{"formula": "O vacancy near the interface of a SiO2 layer on top of Si3N4", "case": "site in the amorphous SiO2 film, 1.5 Å off interface 1, CN = 2 (Si)", "xc": "r²SCAN", "remark": "one site in one model; one charge is only metastable; includes a wider rearrangement of the stack; the carrier is trapped on other atoms nearby; the same calculation in HSE06 missed its lab check", "(+1/0) charge transition level above the VBM of amorphous Si3N4 [eV]": -1.55}